First-principles data

Formula	Symmetry	System	Functional	Result
Mg2VO4 (magnesium vanadium oxide)	Fd-3m	gold at the magnesium position, 1 in 8	DFT-PBEsol	density of states within about 0.4 eV of the Fermi level 0.339 states/eV per atom; spin polarisation near the Fermi level 91.41 %; net spin moment of the cell 3 μB; largest spin moment on one atom 0.593 μB
Ti5Nb3CN7	Cm	tungsten at the niobium position (site 2 of 2), 1 in 6	DFT-r2SCAN	density of states within about 0.4 eV of the Fermi level 0.389 states/eV per atom
MgHfNi4 intermetallic	F-43m	neutral hydrogen at an interstitial site, 24-atom cell	N12	density of states within about 0.4 eV of the Fermi level 0.696 states/eV per atom
TaWMo2 intermetallic	Imm2	neutral nitrogen at an interstitial site, 36-atom cell	DFT-PBEsol	density of states within about 0.4 eV of the Fermi level 0.496 states/eV per atom